Calculated properties

rev-vdW-DF2//r2SCAN+rVV10 gives SiH3(NMe2) adsorbed on GaAs(100)-(2×2), ending in As-S pairs (coverage 0.78 per nm², intact) (remark: not checked against measurements) a binding energy to the surface (negative if bound) of -0.52 eV.
CCSD(T)//ωB97X-D3(BJ) gives F atom elimination upon electron attachment to isolated NbF5(OH2) yielding NbF4(OH2)⁻ as fragments held weakly together (remark: not checked against measurements) a thermochemical reaction threshold ΔE(0 K) of 3.98 eV.
binary-encounter-Bethe (BEB) theory on G0W0 levels//ωB97X-D3(BJ) gives gaseous TaO(OH)2 (name: dihydroxooxotantalum) (remark: not checked against measurements) a total EI cross section (70 eV) of 10.4 Å², a total EI cross section (100 eV) of 10.4 Å², a total EI cross section (200 eV) of 8.74 Å², a total EI cross section (500 eV) of 5.38 Å² and a total EI cross section (1000 eV) of 3.33 Å².
PBEsol ΔSCF on r2SCAN geometries gives C on Al's site next to Cl on O's site in α-Al2O3 [R-3c] (charge 0, atom: C with 2 O at 1.39 to 1.41 Å, 1 Cl at 2.01 Å and 1 Al at 2.17 Å, part of the defect) (remark: such values missed their lab check; less sure, as charge may have moved towards the hole) a C 1s XPS chemical shift vs. C on the Al site (q = +1) of -3.71 eV.
r2SCAN+rVV10 gives a Cl atom (bonded to Ta; Cl-Ta 2.37 Å) of intact adsorbed TaCl5 on bare Al(111) slab (areal coverage of 0.91 per square nanometer) a vertical distance above the highest heavy atom of the adsorbate-free surface of 4.8 Å.
ωB97M-V//ωB97X-D3(BJ) predicts that the pre-reactive complex in the gas-phase reaction of ReF6 with (CH3)3CNH2 forming Re((CH3)3CNH)F5 and HF (spin multiplicity 2) (remark: not checked against measurements; strong spin-orbit coupling is left out) has a relative enthalpy at 298 K (vs. separated reactants) of -74.7 kJ mol⁻¹.
r2SCAN gives the Mn-Ti pair (Mn on Cu's site and Ti on Cu's site) in Cu [Fm-3m] (108-site supercell, 3.56 Å apart, on lattice sites 3.57 Å apart, sharing 4 host neighbours) (remark: this method missed its lab check on indium's pairs in Cu and Ag) a binding energy (positive for attraction) of 0.039 eV.
RPBE//rev-vdW-DF2 predicts that the dissociation of adsorbed N2H4 into 2 adsorbed NH2 on Mo(321) with 3.0 preadsorbed (CH3)3CN per nm² (1.67 nm² surface supercell) (remark: the layer has a lower arrangement that the search missed; the layer rearranges into a higher form than its reference, and a lower one may exist; the search may have missed a lower arrangement of the layer; any barrier to entering the layer is left out) has a saddle-point energy with respect to the gaseous reactant of -0.09 eV.
r2SCAN predicts that O-deficient site (V_O) with 2 F added, close to the a-La2O3/a-SiO2 interface (0.5 angstroms inside the La2O3 (amorphous) from interface 1) (remark: one site in one model; a nearby site is lower; a lower state of another sort isn't counted; a lower structure may be missing; not checked against measurements) has a −ΔE for the capture of 2 free F atoms, E_F at the VBM of a-La2O3 of 10.25 eV.
transition-state theory on HSE06-D3(BJ)//r2SCAN+rVV10 with a ωB97M-V cluster correction predicts that the etch step (*Ge)2GeCl2 → the surface without it + GeCl2(g) (GeCl2 leaving; once the site has reacted with 1 HCl) on Ge(100)-2×1 with the dangling bond of every dimer atom saturated by one H (1.28 nm² supercell) (remark: r2SCAN+rVV10 missed its lab check on barriers; the products lie above the transition state; the saddle may be that of another motion) has a decadic logarithm of the rate coefficient in s⁻¹ for passage over the barrier at 25 °C of -23.3, a decadic logarithm of the rate coefficient in s⁻¹ for passage over the barrier at 250 °C of -6.9 and a decadic logarithm of the rate coefficient in s⁻¹ for passage over the barrier at 600 °C of 1.8.
LAK on r2SCAN geometries predicts that an O atom (bonded to 2 In and 1 Zn at 1.96 to 2.16 Å) in a-InGaZnO4 (cooling rate 3 K/ps) (undefected host, quenched structure no. 6) (remark: such values missed their lab check; a learned potential made the glass) has an oxygen-17 quadrupolar coupling C_Q of 4.79 MHz.
r2SCAN+rVV10 predicts that a lone Al adatom on F/Si(111) with every first-layer Si atom bearing one F (remark: this method missed its lab check on metal adatoms; may depend on the cell and k-mesh; an idealized termination) has an adsorption energy relative to the free atom (negative = bound) of -1.550 eV.